DFT results

Task: estimate the harmonic transition-state theory on RPBE//rev-vdW-DF2 result for the reaction Ru(C6H6)(chd)* → Ru(cyclo[CCHCHCHCHCH])(chd)* + H* on Ru(0001) precovered with 7.5 O per nm² (1.59 nm² cell, chd: 1,3-cyclohexadiene) (remark: the barrier may be too high, as the path starts above the reactants' lowest state; any barrier to entering the layer is left out; may be too fast, as any rise to the separated fragments isn't counted).
Answer: log10 of the reaction probability per collision from the gas (300 °C, if the layer doesn't block it) -16.6

Task: estimate the harmonic transition-state theory on RPBE//rev-vdW-DF2 result for the reaction NH3* → NH2* + H* on Mo(110) precovered with 10.7 O per nm² (1.12 nm² cell) (remark: the layer has a lower arrangement that the search missed; the barrier may be too high, as the path starts above the reactants' lowest state; any barrier to entering the layer is left out).
Answer: log10 of the reaction probability per collision from the gas (300 °C, if the layer doesn't block it) -8.2

Q: What does harmonic transition-state theory on rev-vdW-DF2 give for the bond-breaking step CH3OH* → CH2OH* + H* on fluorine-precovered iridium (111), 3.9 F nm⁻² (1.03 nm² cell) (remark: this method missed its lab check on clean surfaces' barriers; any barrier to entering the layer is left out)?
A: The log10 of the reaction probability per collision from the gas (300 °C, if the layer doesn't block it) is 0.0.

Q: What does harmonic transition-state theory on RPBE//rev-vdW-DF2 give for the reaction Ni(acac)2* → Ni(CH3C(O)CC(CH3)O)(acac)* + H* on Al/Ni-terminated NiAl(110) precovered with 12.2 Al per nm² (1.64 nm² cell, acac: acetylacetonate) (remark: may be too fast, as any rise to the separated fragments isn't counted)?
A: The log10 of the reaction probability per collision from the gas (300 °C) is -19.1.

Q: What does harmonic transition-state theory on optB88-vdW//rev-vdW-DF2 give for the dissociation of adsorbed O2 into 2 O adatoms on Rh(111) with CO preadsorbed at 6.0 nm⁻² (1.01 nm² cell) (remark: the same calculation in rev-vdW-DF2 missed its lab check on clean surfaces' barriers; any barrier to entering the layer is left out)?
A: The log10 of the reaction probability per collision from the gas (300 °C, if the layer doesn't block it) is 0.0.

Task: estimate the harmonic transition-state theory on RPBE//rev-vdW-DF2 result for the reaction CO2* → CO* + O* on Si-terminated NbSi2(10-12).
Answer: log10 of the reaction probability per collision from the gas (300 °C) -8.0

Task: estimate the harmonic transition-state theory on rev-vdW-DF2 result for the reaction Cu(hfac)(vtms)* → Cu(hfac)* + vtms* on Al-terminated θ-CuAl2(001) precovered with 5.5 CH3 per nm² (1.83 nm² cell, hfac: hexafluoroacetylacetonate, vtms: vinyltrimethylsilane, SiC5H12) (remark: this method missed its lab check on clean surfaces' barriers; the saddle has no imaginary mode on a rigid slab; the surface itself rearranges; the layer rearranges into a higher form than its reference, and a lower one may exist; may be too fast, as any rise to the separated fragments isn't counted; further bonds break past the saddle).
Answer: log10 of the reaction probability per collision from the gas (300 °C, if the layer doesn't block it) 0.0

Q: What does harmonic transition-state theory on RPBE//rev-vdW-DF2 give for the reaction Al(CH3)2Cl* → Al(CH3)Cl* + CH3* on Al/Co-terminated CoAl(110) precovered with 1.9 (EtCp) per nm² (1.6 nm² cell) (remark: may be too fast, as any rise to the separated fragments isn't counted)?
A: The log10 of the reaction probability per collision from the gas (300 °C, if the layer doesn't block it) is -9.8.

Q: What does harmonic transition-state theory on rev-vdW-DF2 give for the reaction SiH3Cl* → SiH2Cl* + H* on Si-terminated CoSi2(111) precovered with 5.4 SiCl per nm² (1.12 nm² cell) (remark: this method missed its lab check on clean surfaces' barriers; any barrier to entering the layer is left out; DFT didn't follow the whole path)?
A: The log10 of the reaction probability per collision from the gas (300 °C, if the layer doesn't block it) is -5.7.

Task: estimate the harmonic transition-state theory on r²SCAN+rVV10//rev-vdW-DF2 result for TiF4* → TiF3* + F* on Si-terminated C54-TiSi2(111) with 17.6 Ti/nm² preadsorbed (1.36 nm² cell) (remark: the same calculation in rev-vdW-DF2 missed its lab check on clean surfaces' barriers; the saddle has no imaginary mode on a rigid slab; may be too fast, as any rise to the separated fragments isn't counted).
Answer: log10 of the reaction probability per collision from the gas (300 °C) 0.0

Q: What does harmonic transition-state theory on optB88-vdW//rev-vdW-DF2 give for the elementary step MoO2Cl2* → MoOCl2* + O* on the Si termination of tetragonal MoSi2(112) at 8.1 nm⁻² Cl precoverage (1.24 nm² cell) (remark: the same calculation in rev-vdW-DF2 missed its lab check on clean surfaces' barriers; the layer has a lower arrangement that the search missed; the surface itself rearranges; the layer rearranges into a higher form than its reference, and a lower one may exist; may include a further rebuilding of the surface; may be too fast, as any rise to the separated fragments isn't counted)?
A: The log10 of the reaction probability per collision from the gas (300 °C, if the layer doesn't block it) is -0.6.